Calculated properties

cubic H16Mg6V (Fm-3m, no. 225); r²SCAN; D(E_F) 0.050 per eV per atom
hexagonal Al2Au3Pd3 (P-62m, no. 189); r²SCAN; D(E_F) 0.41 per eV per atom
orthorhombic Pt6Y5 (Cmmm, no. 65); r²SCAN; D(E_F) 0.57 per eV per atom
rhombohedral Au9BaCa2 (R-3m, no. 166); r²SCAN; D(E_F) 0.36 per eV per atom
orthorhombic AlGaMg (Pnma, no. 62); r²SCAN; D(E_F) 0.28 per eV per atom
orthorhombic Al4FeRhY2 (Amm2, no. 38); r²SCAN; D(E_F) 0.65 per eV per atom
hexagonal Ho2Ni12P7 (P-6, no. 174); r²SCAN; D(E_F) 0.47 per eV per atom
monoclinic K3NpPb2Te6 (C2/m, no. 12); r²SCAN+rVV10; D(E_F) 0.39 per eV per atom